the HoTe(100)/Na₃OCl(100) interface was studied in r2SCAN+rVV10 (remark: this method failed a lab check: work of separation), where its work of separation W_sep equals 1.81 J/m^2. Ni(001) bonded to YF₃(111) was studied in r2SCAN+rVV10 (remark: this method failed a lab check: a work of adhesion's change between two substrates), where its work of separation W_sep equals 0.840 J/m^2, its W_adh (upper limit 2 × metal surface energy) equals 0.844 J/m^2 and its wetting angle θ equals 135 deg.